Calculated properties

Crystal & Space group & Case & Theory & Remark & Result \\
\hline
Si-Si bond-breaking attack of HF2⁻(aq) on the Si(SiH3)(OH)2-SiH3 cluster model of silicon & - & microsolvated by 3 extra waters, 1 mol/L etchant, associative route & ωB97M-V/SMD//B3LYP-D4 & this method missed its lab check; in ωB97M-V/SMD it lies below a neighboring minimum, so is no barrier from that side & ΔG(TS3, H transfer) vs. separated reactants at 25 °C 34.7 kJ/mol \\
the gas-phase dissociative electron attachment e⁻ + AsCl2(SH) → AsCl(SH) + Cl⁻ & - & - & PBE0-D3(BJ)//ωB97X-D3(BJ) & not checked against measurements & thermochemical reaction threshold ΔE(0 K) -0.38 eV \\
gas-phase reaction BHCl2 → BHCl + Cl & - & - & PBE0-D3(BJ) & not checked against measurements & enthalpy of bond dissociation at 298 K 504.6 kJ/mol; reaction entropy at a temperature of 298 K and a pressure of 1 bar 137 J/(mol K) \\
a-HfO2 surface covered with fluorine at 6.7 atoms/nm² & - & reaction F* + BuSH → SBu* + HF (BuSH = butanethiol), A = 1.19 nm², P = 10 Pa & transition-state theory on HSE06-D3(BJ)//r2SCAN+rVV10 & r2SCAN+rVV10 missed its lab check on sticking probabilities; includes a rearrangement of the surface; one patch of a glass that a learned potential made; the slab has a lower form & Arrhenius parameter Ea for the rate constant from the adsorbed state at 250 °C 1.41 eV; log10 of the forward rate constant from the adsorbed state (s⁻¹) at 250 °C -0.9 \\
the gas-phase abstraction Ir(EtCp)(chd) + OH → Ir(cyclo[C(CHCH3)CHCHCHCH])(chd) + H2O & - & chd: 1,3-cyclohexadiene & PBE0-D3(BJ)//ωB97X-D3(BJ) & the same calculation in ωB97M-V missed its lab check on transition metals' reaction enthalpies & molar reaction enthalpy ΔrH at T = 298 K -119.1 kJ/mol \\
La-decorated O vacancy (2 adjacent Hf replaced with 2 La) in the vicinity of the a-HfO2-on-a-In2O3 interface & - & at a depth of 2.0 Å in amorphous HfO2 from interface 1 & HSE06 & one site in one model; a lower structure may be missing; a hybrid's energy for a metal is a doubtful reference; not checked against measurements & passivation reaction energy (negative if exothermic) exchanging atoms with double hcp La and hcp Hf (Fermi level at mid-gap of amorphous In2O3) 4.77 eV \\
amorphous In-Ga oxide (In:Ga = 1:1) & - & O atom (neighbours Ga at 1.86 Å (which has 4 O), Ga at 1.93 Å (4 O), In at 2.15 Å (5 O); 2.95 Å from the defect) at an O vacancy holding one H (charge 0; as H on metal; the missing O was bonded to 1 In and 2 Ga; nearest metals In at 1.6 Å, Ga at 2.0 Å, Ga at 2.7 Å, Ga at 3.5 Å and In at 3.7 Å) & HSE06 on r2SCAN geometries & a learned potential made the glass; this form is never the stable one in HSE06 & site-projected s spin magnetisation (PAW sphere) 0.005 electrons; l = 1 projected spin population in the atom's PAW augmentation sphere 0.053 electrons \\
interstitial H in amorphous In-Ga-Zn oxide (In:Ga:Zn = 10:1:1) & - & mean over samples & HSE06 + transition-state theory with r2SCAN prefactors & a learned potential made the glass; the activation energy is too high, to judge by measurements & log10 D (cm²/s) at 100 °C, q = +1 -20.3; log10 D (cm²/s) at 200 °C, q = +1 -16.2; log10 D (cm²/s) at 300 °C, q = +1 -13.5; log10 D (cm²/s) at 400 °C, q = +1 -11.7 \\
CsCl-type MgRh & #221 & r2SCAN-optimized geometry & PBEsol + Boltzmann transport with a constant mean free path & not checked against measurements & transverse orbital magnetoresistance ratio averaged over three axes for field times mean free path of 100 T nm 0.37 %; transverse orbital magnetoresistance ratio averaged over three axes for field times mean free path of 1000 T nm 18 %; orbital contribution to the longitudinal magnetoresistance at Bλ = 100 T nm, averaged over x, y and z 0.061 %; orbital contribution to the longitudinal magnetoresistance at Bλ = 1000 T nm, averaged over x, y and z 2.0 % \\
Al1 As1 & #216 & ISF lying in the (111) plane, image separation of 46 Å & HSE06 on r2SCAN geometries & a shift away from the gap comes only from the repetition & calculated narrowing of the energy gap Eg -0.006 eV; VBM shift relative to the perfect crystal 0.027 eV; conduction-band-edge shift with respect to the defect-free crystal, ΔE_CBM 0.034 eV \\
zinc blende AlN with Si on 12.5% of the cation sites and compensating vacancies on 4.17% of the cation sites & - & stress-free, one quasi-random Al40Si6N48 cell & HSE06 on r2SCAN+rVV10 geometries & this method missed its lab check & calculated band-gap energy (counting any defect levels) 3.04 eV \\
N2H4 on Ta-ended bare θ-TaN(0001) & - & molecular adsorbate, areal density 1.12 nm⁻² & vdW-DF2 & the surface is metastable, as it has a lower form; at best metastable, as a reacted form is lower in r2SCAN+rVV10 & shortest N-Ta bond length between adsorbate and surface 2.38 Å \\
Cu & #225 & interstitial C paired with Ti substituting for Cu, supercell size: 108 sites & r2SCAN & not checked against measurements & binding energy Eb in the most energetically favorable arrangement identified (positive values indicate attraction) 0.839 eV \\
amorphous Si3N4 with 4.3 NH2 and 4.3 NH per nm² & - & reaction NH2* + EtSH → SEt* + NH3 (EtSH = ethanethiol), 1.16 nm² cell & r2SCAN+rVV10 & this method missed its lab check on barriers; its edge-sharing tetrahedra may be unusually reactive; one patch of a glass that a learned potential made; the slab has a lower form & activation barrier from the adsorbed state 1.10 eV; apparent activation energy relative to the separated reactants 0.43 eV \\
Si-doped GaN (P63mc, 6.25% of Ga sites substituted, 2.7×10²¹ cm⁻³) & - & neutral dopants arranged periodically, fixed undoped r2SCAN cell, without spin-orbit interaction & HSE06 on r2SCAN geometries & not checked against measurements & band velocity at EF normalised to the undoped value after correction for band folding by the dopant array 1.01; band-unfolding weight on the Fermi surface 91 %; proportion of the band's wavefunction weight on Si sites at E = EF 2.8 %; fraction of the band on the replaced host atom prior to doping, at the Fermi surface 2.1 % \\
polar orthorhombic (Pca21) ZrO2 with Si on 6.25% of the cation sites & - & stress-free, one quasi-random Zr30Si2O64 cell & r2SCAN+rVV10 & not checked against measurements; uncertain, as one strain is very soft & VRH bulk modulus 191 GPa; G_VRH 77 GPa \\
fifth intermediate in the aqueous cleavage of the Si-O bond of SiF3-OPO(OH)2 (a cluster model of phosphosilicate glass) by HF2⁻ & - & 3 further explicit waters, etchant at 1 mol/L, associative path; at this point: adduct & B3LYP-D4/C-PCM & - & Si(central)–O(leaving) bond length 1.802 Å \\
single Cu adatom on Si(100)-(2×1):Cl (1 Cl per Si dimer atom) & - & no reaction with the surface & HSE06+D3(BJ)//r2SCAN+rVV10 & the same calculation in r2SCAN+rVV10 missed its lab check; an atom lies within the surface & adatom binding energy Eb, free-atom reference (positive = bound) 1.80 eV \\
H-covered Ru(0001) (θ = 1 ML, fcc sites) & - & surface Ru atom (bonded to 2 H and 9 Ru, and to N of the adsorbate; 0.1 Å above the adsorbate-free surface's top heavy atom; one of 3 alike) beside adsorbed atomic N, adsorbed at an areal density of 0.99/nm² & RPBE ΔSCF on r2SCAN+rVV10 geometries & at best metastable, as a reacted form is lower; a bond of the surface opens & Ru 3d5/2 core-level binding energy relative to EF (calibrated against one experimental peak) 279.94 eV; ruthenium 3d5/2 core-electron binding energy shift (ΔCEBE) from the same level in the substrate -0.06 eV \\
gas-phase dissociative ionization e⁻ + GaMe2(CH2SiMe3) → GaMe2⁺ + CH2SiMe3 + 2 e⁻ & - & - & r2SCAN-D4//ωB97X-D3(BJ) & not checked against measurements & thermochemical reaction threshold ΔE(0 K) 9.07 eV \\
amorphous In-Ga-Zn oxide (In:Ga:Zn = 2:1:2) & - & O atom (bonded to 3 In and 1 Zn; 3.48 Å from the defect) at interstitial H (charge +1; as a hydroxyl; nearest metals In at 2.6 Å, Zn at 2.7 Å, In at 2.7 Å, In at 2.7 Å and In at 2.8 Å) & r2SCAN & such values missed their lab check; a learned potential made the glass & ¹⁷O QCC (C_Q) -2.58 MHz; EFG asymmetry parameter η 0.29 \\
isolated neutral Mn–Sn diatomic system & - & for the lowest-energy unrestricted determinant found & scalar-relativistic r2SCAN & spin-contaminated, so the true ground state's may differ & net number of unpaired electrons at 0.45 Å 1; net number of unpaired electrons at 0.9 Å 1; net number of unpaired electrons at 1.1 Å 1; net number of unpaired electrons at 1.3 Å 1; net number of unpaired electrons at 1.4 Å 3; net number of unpaired electrons at 1.8 Å 3 \\
oxygen vacancy near the a-HfO2/a-SiO2 interface & - & 5.5 Å into the amorphous HfO2 from interface 1, total charge +2, reaction: H in the O vacancy + H on a nearby anion → the vacancy + H2 & r2SCAN & one path at one site in one model; not checked against measurements & forward activation energy 0.94 eV \\
gaseous AlMe(NHMe) & - & name: methyl(methylamido)aluminium & ωB97X-D3(BJ) & - & center-to-ligand Al-C separation 1.973 Å; distance between the aluminum and nitrogen atoms 1.781 Å; ∠C–Al–N 117 ° \\